With ωB97X-D3(BJ), we obtain for the [Al(CH3)3···HOSiH2OSiH2OH]‡ transition state on the gas-phase pathway to Al(OSiH2OSiH2OH)(CH3)2 + CH4 (singlet path; second reactant: a molecular model of a pair of neighbouring silanols; surface modeled: silica) a H-C distance (forming bond) of 1.59 Å and a H-C Mayer bond order (forming bond) of 0.32.
Calculations on the product complex of the gas-phase reaction HfCp2Cl2 + Si(OH)(NH2)3 → Hf(OSi(NH2)3)CpCl2 + CpH (singlet; second reactant: a molecular model of a silanol on nitride; surface modeled: silicon nitride) with ωB97X-D3(BJ) yield a H-C distance (bond that the reaction forms) of 1.11 Å and a H-C Mayer bond order (bond that the reaction forms) of 0.91.
With ωB97X-D3(BJ), we obtain for the transition state of the gas-phase reaction HfCpCl3 + SiH(OSiH3)3 → Hf(Si(OSiH3)3)Cl3 + CpH (singlet path; second reactant: a molecular model of a hydride; surface modeled: silica) (remark: another of the model's groups binds in the highest saddle, which may lie too low) a H-C distance (forming bond) of 1.12 Å and a H-C Mayer bond order (forming bond) of 0.85.
With ωB97X-D3(BJ), we obtain for the transition state of the gas-phase reaction Hf(CH3)2Cp2 + Si(OH)(OSiH3)3 → Hf(OSi(OSiH3)3)(CH3)Cp2 + CH4 (singlet path; second reactant: a molecular model of a lone silanol; surface modeled: silica) a H-C distance (forming bond) of 1.59 Å and a H-C Mayer bond order (forming bond) of 0.27.
Calculations on the transition state of the gas-phase reaction Al(CH3)3 + Si(OOH)(OSiH3)3 → Al(OOSi(OSiH3)3)(CH3)2 + CH4 (singlet path; second reactant: a molecular model of a hydroperoxide; surface modeled: silica) with ωB97X-D3(BJ) (remark: another of the model's groups binds in the highest saddle, which may lie too low) yield a H-C distance (forming bond) of 1.37 Å and a H-C Mayer bond order (forming bond) of 0.50.
Calculations on the first-order saddle point on the gas-phase addition pathway from MoO2F2 + HCHO to Mo(HCOO)(OH)F2 (elementary reaction 2 of 2 in the spin-singlet route) with ωB97X-D3(BJ) yield a H-C distance (bond that the reaction breaks) of 1.46 Å, a H-C Mayer bond order (bond that the reaction breaks) of 0.49, a H-O distance (bond that the reaction forms) of 1.33 Å, a H-O Mayer bond order (bond that the reaction forms) of 0.43, a C-O distance (bond that the reaction forms) of 1.33 Å and a C-O Mayer bond order (bond that the reaction forms) of 1.04.
Calculations on the gas-phase reaction Hf(CH3O)(MeCp)2(CH3) + Si(NH2)4 → Hf(NHSi(NH2)3)(CH3O)(MeCp)(CH3) + MeCpH (second reactant: a molecular model of an amino group; surface modeled: silicon nitride; MeCpH: 1-methylcyclopentadiene) with ωB97X-D3(BJ) yield a H-C distance (new bond in the second product) of 1.11 Å and a H-C Mayer bond order (new bond in the second product) of 0.92.
With ωB97X-D3(BJ), we obtain for the TS of the protolysis Ga(C2H5)3(g) + CH3OH(g) → Ga(C2H5)2(CH3O)(g) + C2H6(g) (reaction path with spin multiplicity 1) a H-C distance (forming bond) of 1.45 Å and a H-C Mayer bond order (forming bond) of 0.39.
Calculations on the transition state of the gas-phase protolysis Pt(MeCp)(CH3)3 + CH3CH(CH3)OH → Pt(CH3CH(CH3)O)(MeCp)(CH3)2 + CH4 (reaction path with spin multiplicity 1) with ωB97X-D3(BJ) yield a H-C distance (forming bond) of 1.35 Å and a H-C Mayer bond order (forming bond) of 0.52.
Calculations on the reactant complex of the gas-phase reaction HfCp2Cl2 + SiF(OH)(OSiH3)2 → Hf(OSiF(OSiH3)2)CpCl2 + CpH (singlet; second reactant: a molecular model of a silanol beside a fluoride; surface modeled: silica) with ωB97X-D3(BJ) yield a H-C distance (bond that the reaction forms) of 3.06 Å and a H-C Mayer bond order (bond that the reaction forms) of 0.00.
Calculations on the transition state of the gas-phase silylation Rh(EtCp)(chd) + SiH4 → Rh(SiH3)(chd) + EtCpH (singlet path, step 2 of 2; EtCpH: 1-ethylcyclopentadiene, chd: 1,3-cyclohexadiene) with ωB97X-D3(BJ) yield a H-C distance (bond that the reaction forms) of 1.43 Å and a H-C Mayer bond order (bond that the reaction forms) of 0.55.
With ωB97X-D3(BJ), we obtain for the product complex of the gas-phase silylation ScCp3 + SiH4 → Sc(SiH3)Cp2 + CpH (in the singlet electronic state) a H-C distance (bond that the reaction forms) of 1.10 Å and a H-C Mayer bond order (bond that the reaction forms) of 0.90.